Compound	Symmetry	Method	Shear modulus [GPa]	Young's modulus [GPa]	Poisson ratio	Density [g/cm³]	Hydrostatic bulk modulus [GPa]	Universal anisotropy index
barium iridium nitride Ba$_3$IrN$_3$	P6$_3$/m	DFT-r2SCAN	30.3	77.1	0.27	6.72	56.8	0.09